monoclinic Na2Re3S6 [C2/c]; DFT-HSE06; theoretical min. direct gap: 2.30 eV; theoretical band-gap energy (incl. SOC): 2.24 eV; theoretical lowest direct bandgap including spin-orbit interaction: 2.24 eV